{"formula": "Li8SnO6", "sg": "R-3", "xc": "SCAN", "mean electron effective mass [m_e]": 0.62}
{"formula": "GaAl6PAs6", "sg": "Imm2", "xc": "DFT-PBE", "remark": "doubtful", "mean electron effective mass [m_e]": 0.36}
{"formula": "LaYAl2O6", "sg": "P-3m1", "xc": "DFT-PBE", "mean electron effective mass [m_e]": 0.40}
{"formula": "tetragonal LuBiAl2O6", "sg": "P4/mmm", "xc": "DFT-PBEsol", "mean electron effective mass [m_e]": 0.41}